{"formula": "HfCl4 adsorbed on bare bixbyite In2O3(111)", "case": "coverage 0.56 per nm², reacted: split into HfCl3 (on In and O) and Cl (on In), 1 Hf-Cl bond opened", "xc": "RPBE-D3//r²SCAN+rVV10", "remark": "not checked against measurements; other products may be lower", "reactive adsorption energy E_ads vs. gas-phase adsorbate (more negative = stronger binding) [eV]": -2.61}